Computed values

* O vacancy near the interface of a-Al2O3 on In2O3(001) in the bixbyite (Ia-3) structure, 0.1 Å into the bixbyite In2O3 from interface 2, at a site bonded to 1 Al + 2 In: r2SCAN (remark: one site in one model; one charge is only metastable; the same calculation in HSE06 missed its lab check) ε(+2/+1) above EV of bixbyite In2O3 2.20 eV, ε(+2/0) above EV of bixbyite In2O3 2.07 eV, ε(+1/0) above EV of bixbyite In2O3 1.94 eV